First-principles data

crystal  space group  theory  result
orthorhombic uranium osmium carbide (U$_2$OsC$_3$)  Immm  DFT-r2SCAN  mass per unit volume 14.20 g/cm³; atomisation energy per atom 7.21 eV per atom; N(E$_F$) 0.476 per eV per atom
orthorhombic barium zirconium sulfide (Ba$_3$Zr$_2$S$_7$)  Cmcm  r2SCAN+rVV10  mass per unit volume 4.26 g/cm³; ΔE vs. competing phases 0 meV atom⁻¹; atomisation energy per atom 5.56 eV per atom